First-principles data

a shorted capacitor of tetragonal (P4mm) BaTiO3 (001) between Fe(001) electrodes, 16 cation planes thick, ending in TiO2 below and BaO above, bcc Fe strained to fit the film, abrupt single-domain model, polarized away from the top interface, reached by spontaneous reversal from the opposite polarity, planes counted from the interface that the polarization points away from / r2SCAN+rVV10 (remark: not checked against measurements) / layer-projected DOS at the Fermi energy, cation layer 7 0.0010 per eV per cation / layer-projected DOS at the Fermi energy, cation layer 8 0.088 per eV per cation / layer-projected DOS at the Fermi energy, cation layer 9 0.0013 per eV per cation / layer-projected DOS at the Fermi energy, cation layer 10 0.11 per eV per cation / layer-projected DOS at the Fermi energy, cation layer 11 0.0014 per eV per cation / layer-projected DOS at the Fermi energy, cation layer 12 0.12 per eV per cation
pristine MgO(100), C atom (bonded to O and 2 C, and to O of the surface) of intact adsorbed hexafluoroacetylacetone (enol), at a coverage of 0.71/nm² / r2SCAN ΔSCF on r2SCAN+rVV10 geometries (remark: its lab check passed, but had no case like this; at best metastable, as a reacted form is lower; a bond of the surface opens) / C 1s core-level binding energy (CLBE, from the surface's pre-adsorption vacuum level, aligned to one measured peak) 293.10 eV
the reaction Si3H8* + Cl* → SiH3SiH2SiH2* + HCl* on Si-terminated NbSi2(10-12) precovered with 9.1 Cl per nm², 1.53 nm² cell / harmonic transition-state theory on optB88-vdW//rev-vdW-DF2 (remark: the same calculation in rev-vdW-DF2 missed its lab check on clean surfaces' barriers; the surface itself rearranges; the layer rearranges into a lower form than its reference; the layer rearranges into a higher form than its reference, and a lower one may exist; the layer has a lower arrangement that the search missed; the barrier may be too high, as the path starts above the reactants' lowest state; the search may have missed a lower arrangement of the layer; may include a further rebuilding of the surface) / log10(k_rev/s⁻¹) at 300 °C, per site at unit coverages -6.5
amorphous InZnO_x (In/Zn = 2/1), O atom (bonded to 2 In and 1 Zn at 1.96 to 2.13 Å), pristine structure from quench run 6 / LAK on r2SCAN geometries (remark: such values missed their lab check; a learned potential made the glass) / ¹⁷O quadrupolar coupling constant C_Q 2.74 MHz
amorphous GaZnO_x (Ga/Zn = 2/1), O atom (bonded to 2 Ga and 1 Zn at 1.82 to 1.94 Å) (the lower in coupling of 2 such), pristine structure from quench run 3 / LAK on r2SCAN geometries (remark: such values missed their lab check; a learned potential made the glass) / ¹⁷O quadrupolar coupling constant C_Q 3.58 MHz
cubic boron monoarsenide (space group F-43m), (111)[11-2] shear at a constant hydrostatic pressure of 4 GPa, other stress components relaxed, stress and strain relative to the hydrostatic state / DFT (r2SCAN) / strain enthalpy ΔH at shear strain γ = 21% 186.2 meV/atom / strain enthalpy ΔH at shear strain γ = 24.5% 240.5 meV/atom / strain enthalpy ΔH at shear strain γ = 28% 298.0 meV/atom / strain enthalpy ΔH at shear strain γ = 31.5% 357.6 meV/atom / strain enthalpy ΔH at shear strain γ = 35% 418.8 meV/atom / strain enthalpy ΔH at shear strain γ = 38.5% 481.0 meV/atom
an O vacancy near the interface of amorphous La2O3 on amorphous HfO2, 0.4 Å into the amorphous HfO2 from interface 2, at a site bonded to 3 Hf + 1 La / HISS (remark: one site in one model; not converged with the cell's size; a lower structure may be missing; the same calculation in HSE06 missed its lab check) / effective correlation energy U_eff at charge state +1 -0.23 eV
extra Ge atom in organosilicate glass (SiCOH) with one methyl group to three Si, in the +2 charge state, mean over the most stable site of each cell / DFT (r2SCAN) (remark: the glass is a bond-switching model) / QTAIM charge of Ge 1.44 e / total spin magnetic moment 0.0 Bohr magnetons
H3PO4-assisted hydrolysis of the Si–O bond in Si(OH)3-OSn(OH)3 (tin silicate cluster model) in aqueous solution, 3 additional explicit water molecules, 1 M etchant, associative mechanism / ωB97M-V/SMD//B3LYP-D4 (remark: this method missed its lab check; includes the metal's uptake of water; the metal may hold too few waters; forms with a further bridge, which can be much lower, were left out) / Gibbs free energy of the reactant complex relative to the separated reactants at 25 °C -50.7 kJ/mol / Gibbs free energy of the first intermediate (adduct) relative to the separated reactants at 25 °C 5.6 kJ/mol
clean m-HfO2(001), surface Hf atom (bonded to 5 O and H; 0.8 Å below the adsorbate-free surface's top heavy atom; one of 2 alike) beside reacted trisilylamine (split into H8NSi3 (on Hf and O) and H (on Hf)), at a coverage of 0.95/nm² / r2SCAN+rVV10 (remark: the surface is metastable, as it has a lower form; other products may be lower) / shortest Hf-O bond distance 1.95 Å / longest Hf-O bond distance 2.46 Å / d_Hf-H 2.06 Å
TaB2 (space group P6/mmm), Ge on B's site / PBEsol on r2SCAN geometries (remark: not checked against measurements) / heat of solution of germanium (references: bulk Ge and bulk B) 5.18 eV
β-Si3N4 (space group P63/m), B on Si's site next to Mg on Si's site, charge 0, spin 1/2, about C1 symmetry, nucleus: Si with 4 N at 1.63 to 2.03 Å, 2.74 Å from the atom with the most spin / PBEsol on HSE06 geometries / Voronoi atomic spin population ρ 0.025 electrons
polar orthorhombic (Pca21) Hf0.5Zr0.5O2 with N on 3.12% of the anion sites and compensating vacancies on 1.56% of the O sites, -2% biaxially strained (111) film, disorder represented by a single Hf16Zr16O61N2 SQS, concerted polarization flip via Pbcm as the oxygens pass between cations from one side of their plane to the other / DFT (PBEsol) (remark: not checked against measurements) / ferroelectric switching barrier 153.7 meV per formula unit / E_reversed − E_initial (dopants fixed in place) 20.5 meV per formula unit / ½ΔP on switching, c-axis component 66.1 μC/cm²
metathesis reaction GaF3 + SiCl4 → GaClF2 + SiCl3F in the gas phase / ωB97M-V//ωB97X-D3(BJ) (remark: not checked against measurements) / ΔHr(T = 298 K) -86.5 kJ/mol / reaction free energy ΔG at 100 °C and 1 bar -94.1 kJ/mol / reaction free energy ΔG at 200 °C and 1 bar -96.1 kJ/mol / reaction free energy ΔG at 300 °C and 1 bar -98.0 kJ/mol / reaction free energy ΔG at 400 °C and 1 bar -100.0 kJ/mol
Si(001)–Si4O5N2 interface, O vacancy with added H (charge -1; 2.1 Å into the amorphous Si4O5N2 from the interface; nearest its centre are Si at 0.6 Å, O at 1.5 Å and O at 1.5 Å) in a stack / PBEsol on HSE06 geometries (remark: atoms' shifts narrowly missed their lab check; one small model of the interface) / initial-state Si 2p BE shift due to the defect for the atom with the lower of 2 distinct values 3.2 Å from its center -1.73 eV / initial-state Si 2p core-level shift (CLS) in binding energy due to the defect for a single atom at 3.2 Å from its centre (higher in value of 2 inequivalent sites there) -0.30 eV / initial-state contribution to the defect-induced O 1s binding-energy shift of an atom 3.7 Å from the defect's center -0.16 eV / initial-state O 1s BE shift due to the defect for the atom with the lower of 2 distinct values 3.8 Å from its center -0.30 eV / initial-state O 1s core-level shift (CLS) in binding energy due to the defect for a single atom at 3.8 Å from its centre (higher in value of 2 inequivalent sites there) -0.20 eV / initial-state contribution to the defect-induced N 1s binding-energy shift of an atom 4.2 Å from the defect's center -0.21 eV
Si–O bond cleavage in the low-k organosilicate cluster model Si(CH3)(OH)2–OSi(OH)3 by HF with H3PO4 in aqueous solution, reactants plus 3 explicit H2O, preformed etchant complex conc. 1 M, associative mechanism / PBE0-D3(BJ)/SMD//B3LYP-D4 (remark: this method missed its lab check) / largest free energy barrier at 25 °C measured from the reactants or any preceding minimum 59.3 kJ/mol / lg(k/s⁻¹) per bond from Eyring theory at 25 °C and c(preassociated etchant) = 1 mol/L 2.4